First-principles data

Task: estimate the r²SCAN+U shifted to the HSE06 gap result for nickel(II) stannate [R3c, rhombohedral].
Answer: direct absorption edge (α = 1 μm⁻¹) 3.61 eV, calculated optical absorption onset relative to E$_g$ 0.66 eV, direct absorption edge (α = 10 μm⁻¹) 4.66 eV, direct absorption coefficient at 589 nm 0.00 per μm and η$_{max}$ of an ideal 0.5 μm thick solar cell (direct transitions only) 1.7 %

Q: What does r²SCAN+rVV10 shifted to the HSE06 gap give for CH$_2$ClHgN$_5$ [P2$_1$/c, monoclinic]?
A: The long-wavelength refractive index is 1.91, the high-frequency dielectric constant is 3.64, the n(589 nm) is 1.95, the optical birefringence (λ → ∞) is 0.214, the Δn at 589 nm is 0.230 and the reciprocal dispersive power is 32.

Q: What does r²SCAN give for La4NiCu3 [Pm]?
A: The unscreened Drude plasma frequency ħω_p is 3.01 eV, the minimum Drude plasma frequency over polarization directions is 2.85 eV, the lowest plasmon excitation energy is 11.40 eV, the plasmonic figure of merit −ε′/ε″ at 633 nm is 0.45, the opaque-surface solar absorptance α$_{sol}$ is 38 % and the VLT (10 nm film) is 27 %.

Task: estimate the r²SCAN result for Ca$_2$InO$_6$Os [P2$_1$/c, monoclinic].
Answer: mean local plus induced spin moment per Os atom 3 μ_B

Q: What does r²SCAN give for YNi2Al2 [I4/mmm]?
A: The real part of the dielectric constant at a wavelength of 633 nm is -8.3 and the absorptive part ε$_2$ of the complex permittivity for 633 nm light is 15.

Task: estimate the r²SCAN result for Ag$_2$InLa$_4$Rh [R$\bar{3}$m, rhombohedral].
Answer: distance between the nearest lanthanum and rhodium atoms 2.86 Å, distance between the nearest lanthanum and silver atoms 3.13 Å and distance between the nearest lanthanum and indium atoms 3.43 Å

Q: What does r²SCAN give for As$_6$La$_4$Rh$_7$ [Im$\bar{3}$m, cubic]?
A: The lanthanum electric field gradient (V$_{zz}$) is 15.9 ×10²¹ V/m², the quadrupole asymmetry parameter for lanthanum is 0.00, the absolute value of the nuclear quadrupole coupling constant of lanthanum is 79.1 MHz, the highest pure quadrupole resonance frequency of lanthanum is 16.9 MHz, the arsenic electric field gradient (V$_{zz}$) is 8.14 ×10²¹ V/m² and the quadrupole asymmetry parameter for arsenic is 0.00.

Q: What does r²SCAN+rVV10 give for NaPaBr4 [C2/m]?
A: The electron band mass is 8.80 m_0.

Q: What does r²SCAN give for Ba$_6$Ga$_4$O$_{15}$Sc$_2$ [P2/c, monoclinic]?
A: The ⟨V$_{Bader}$⟩(Ba) is 23.2 Å³, the ⟨V$_{Bader}$⟩(Sc) is 8.5 Å³, the ⟨V$_{Bader}$⟩(Ga) is 9.0 Å³ and the ⟨V$_{Bader}$⟩(O) is 15.0 Å³.

Task: estimate the r²SCAN result for Ag$_6$Al$_2$In [C2/c, monoclinic].
Answer: silver 4d density of states at the Fermi energy per eV per silver atom 0.048, indium 5s density of states at the Fermi energy per eV per indium atom 0.14, indium 5p density of states at the Fermi energy per eV per indium atom 0.37 and aluminum 3p density of states at the Fermi energy per eV per aluminum atom 0.38

Q: What does r²SCAN give for AgHf$_2$Zn$_2$ [P4/mbm, tetragonal]?
A: The elastic stiffness constant C$_{11}$ is 193 GPa, the elastic stiffness constant C$_{12}$ is 84.5 GPa, the elastic stiffness constant C$_{13}$ is 106 GPa, the elastic stiffness constant C$_{33}$ is 151 GPa, the elastic stiffness constant C$_{44}$ is 96.9 GPa and the elastic stiffness constant C$_{66}$ is 70.1 GPa.

Task: estimate the r²SCAN result for NbFe4In [F-43m].
Answer: electron occupation of the 4d subshell per niobium atom 4.4, mean energy of the filled niobium 4d states measured from the Fermi level -2.59 eV, electron occupation of the 3d subshell per iron atom 6.8, mean energy of the filled iron 3d states measured from the Fermi level -2.54 eV, electron occupation of the 5s subshell per indium atom 1.2 and mean energy of the filled indium 5s states measured from the Fermi level -7.00 eV

Q: What does r²SCAN give for Ba6Re2ON6 [R-3]?
A: The mean Bader charge on barium atoms is 1.37 e, the mean Bader charge on rhenium atoms is 1.24 e, the mean Bader charge on oxygen atoms is -1.45 e and the mean Bader charge on nitrogen atoms is -1.48 e.

Task: estimate the r²SCAN result for Ba$_5$In$_2$Sn [I4/mcm, tetragonal].
Answer: electron occupation of the 5p subshell per barium atom 6.0, mean energy of the filled barium 5p states measured from the Fermi level -14.32 eV, electron occupation of the 5s subshell per indium atom 1.5, mean energy of the filled indium 5s states measured from the Fermi level -5.01 eV, electron occupation of the 5p subshell per indium atom 3.1 and mean energy of the filled indium 5p states measured from the Fermi level -0.97 eV

Q: What does r²SCAN+U give for weberite-type AlF$_7$Na$_2$Ni?
A: The largest spin magnetic moment in an atom-centered sphere is 1.75 μ_B, the mean spin splitting ⟨ΔE$_s$⟩ of the filled bands (topmost 1 eV) is 0.008 eV, the splitting between spin-up and spin-down bands averaged over the bottom 1 eV of empty states is 0.010 eV and the energy of the lowest competing magnetic order relative to the lowest altermagnetic order is 0.4 meV per magnetic atom.
Measurements on AlF7Na2Ni (phase not stated) find an ordered moment of 1.1 μB (for Ni, 4.2 K, neutron diffraction).

Q: What does r²SCAN + SOC give for C8H24O4P2S [P42/nmc]?
A: The energy separation of the spin-split valence bands is 0.00 meV, the valence-band spin-splitting constant is 0.00 eV Å, the magnitude of the conduction-band spin splitting is 0.00 meV and the spin-splitting strength α in the conduction band is 0.00 eV Å.

Q: What does r²SCAN+rVV10 give for AsBO$_3$ [P2$_1$/c, monoclinic]?
A: The mean Bader charge on boron atoms is 2.42 e, the mean Bader charge on arsenic atoms is 1.91 e and the mean Bader charge on oxygen atoms is -1.44 e.

Task: estimate the r²SCAN result for Ir$_4$Sb$_3$SnSr$_2$ [P$\bar{4}$m2, tetragonal].
Answer: D(E$_F$) 0.39 per eV per atom

Task: estimate the r²SCAN result for Ba4PdIn [P21/m].
Answer: resistivity–mean free path product along the worst axis 47.0 ×10⁻¹⁶ Ω m²

Task: estimate the HSE06 result for CsH2ICl8 [P-1].
Answer: calculated electronic band gap 3.0 eV

Q: What does r²SCAN+U give for the calcium iron molybdenum oxide Ca2FeMoO6 [C2/m]?
A: The mean Bader charge on calcium atoms is 1.62 e, the mean Bader charge on iron atoms is 1.56 e, the mean Bader charge on molybdenum atoms is 2.87 e and the mean Bader charge on oxygen atoms is -1.28 e.

Q: What does r²SCAN give for Ca2Ir3PtGe4 [P-4m2]?
A: The volume per atom is 18 A^3/atom.

Q: What does r²SCAN give for Al$_2$BaPt [R$\bar{3}$m, rhombohedral]?
A: The volume per atom is 25 A^3/atom.

Q: What does r²SCAN give for Al$_2$CuS$_4$ [Fd$\bar{3}$m, cubic]?
A: The net spin moment is 0.0 Bohr magnetons per atom.